Formula; Case; Functional; Remark; Result
rutile-structured TiO₂ with Sc-for-Ti and Cl-for-O substitutions (1 and 1, respectively, per 16-f.u. supercell); lowest in energy of the arrangements tried, relaxed to σ_ij = 0, Cm space group, indexed on the ideal rutile cell with a ≤ b; GGA-PBEsol; "not checked against measurements; the rutile cell can't hold a distortion that may lower it"; "lattice constant a 4.658 Å; lattice constant b 4.658 Å; lattice constant c 2.971 Å; volume per formula unit 32.20 Å³; largest deviation of a cell angle from 90° 2.4 degrees"
fluorinated (1̄11) surface of monoclinic HfO₂ with 18.3 F atoms per nm²; "surface F atom (bonded to Hf; 0.5 Å below the adsorbate-free surface's top heavy atom) beside intact adsorbed XeF2, at a coverage of 0.76/nm²"; r2SCAN ΔSCF on r2SCAN+rVV10 geometries; "its lab check passed, but had no case like this; the surface is metastable, as it has a lower form; a bond of the surface opens"; core-level F 1s binding energy (from the vacuum level of the adsorbate-free surface, calibrated to one measured line) 691.15 eV